Simulation summary

Calculations on Ba3NiSi2O8 [C2/c] with PBE+U yield a lattice parameter a of 9.779 Å, a lattice parameter b of 5.658 Å, a length of lattice vector c of 14.64 Å and an angle β between the conventional lattice vectors a and c of 90.30 degrees.

With PBEsol, we obtain for Zn3Bi2 intermetallic [Pn-3m] (pressure: 6 GPa) a lattice parameter a of 6.220 Å, a density ρ of 8.477 g cm⁻³, a mean nearest-neighbor separation of 2.693 Å, a min. Zn–1NN distance of 2.693 Å, a longest Zn–X distance (X = first-shell neighbor) of 2.693 Å and a volumetric strain of -9.991 %.

Calculations on La2LuAlO6 [C2/m] with r²SCAN yield a lattice parameter a of 9.718 Å, a lattice parameter b of 5.616 Å, a length of lattice vector c of 5.674 Å, a density ρ of 7.492 g cm⁻³, a mean nearest-neighbor separation of 2.039 Å and an angle β between the conventional lattice vectors a and c of 124.5 degrees.

In the lab, Ti2Ga (P63/mmc) shows a = 4.514 Å (B8_2 (Ni2In type)). With PBE, we obtain for Ti2Ga intermetallic [P63/mmc] a lattice parameter a of 4.528 Å, a length of lattice vector c of 5.467 Å, a density ρ of 5.661 g cm⁻³ and a mean nearest-neighbor separation of 2.654 Å.